Simulation summary

We ran PET-OMat-S (machine-learned potential) on tetragonal Sc$_{3}$Zn$_{2}$In [P4/mmm] and found that its isotropic shear modulus μ (Hill approximation) is 37.63 GPa, its Young's modulus (Voigt–Reuss–Hill average) is 95.95 GPa, its C$_{11}$ is 96.08 GPa, its C$_{12}$ is 55.50 GPa, its C$_{13}$ is 61.60 GPa and its C$_{33}$ is 90.17 GPa.
When tetragonal LGSe [P4/nmm] (Pccm ordering, 0% unlike pairs) is calculated with RPA@r2SCAN, the energy relative to the Ibam ordering is 403.3 meV/atom.